wurtzite GaN (space group P63mc), Be on Ga's site next to Ca on Ga's site, charge -1, spin 1/2, about C1 symmetry, nucleus: Ga with 4 N at 1.91 to 1.98 Å, 1.98 Å from the atom with the most spin | hybrid DFT (HSE06) (remark: the isotropic part lacks core polarization) | ⁶⁹Ga principal hyperfine coupling constant (smallest in magnitude): -79.8 MHz | intermediate-magnitude principal value of the ⁶⁹Ga hyperfine tensor: -84.7 MHz | ⁶⁹Ga A-tensor eigenvalue of largest magnitude: -90.1 MHz
beta-gallium oxide (space group C2/m), Be substituting for Ga ($\mathrm{Be_{Ga}}$), charge 0, spin 1/2, on the Ga site with 4 O at a mean 1.84 Å, about Cs symmetry, nucleus: Ga with 4 O at 1.83 to 1.88 Å, 4.38 Å from the atom with the most spin | hybrid DFT (HSE06) (remark: the isotropic part lacks core polarization) | ⁶⁹Ga principal hyperfine coupling constant (smallest in magnitude): -2.16 MHz | intermediate-magnitude principal value of the ⁶⁹Ga hyperfine tensor: -2.64 MHz | ⁶⁹Ga A-tensor eigenvalue of largest magnitude: -2.88 MHz